ZrCoC [No. 189], neutral vacant C site (9-fold site), 27-atom cell, from the pure elements by PET-OMat-S (machine-learned potential) -> E_f 1.26 eV